Computed values

| Crystal | Space group | System | Method | Result |
|---|---|---|---|---|
| UCoAl4 | P-62m | neutral Al vacancy, site 3f at 0.74 0 0, Al-rich | r2SCAN meta-GGA | change in net magnetisation 0.2 μ_B |
| (0001)-oriented YbCuSi surface | P63/mmc | outermost layer half a plane of Yb, subsurface CuSi | r2SCAN meta-GGA | mean of the two principal surface stresses (tension positive) 0.0 N/m |
| quartz-type GeO2 | - | substitutional Al impurity at the Ge site | r2SCAN with HSE06 band edges | E_ZPL (electron capture, initial charge 0) 3.21 eV; lattice reorganization energy λ (e⁻ capture, initial q = 0) 1.13 eV; mean phonon energy ħω for electron capture at q = 0 67 meV; lower limit of the Huang-Rhys parameter for electron capture at q = 0 16.9; classical electron capture barrier for charge state 0 0.95 eV; emission maximum assuming radiative electron capture by a center of charge 0 2.08 eV |
| NbFeGe | Amm2 | neutral Ge vacancy, site 2a at 0 0 0.59, Ge-rich | r2SCAN meta-GGA | unrelaxed E_form 2.88 eV; change in net magnetisation 0.6 μ_B |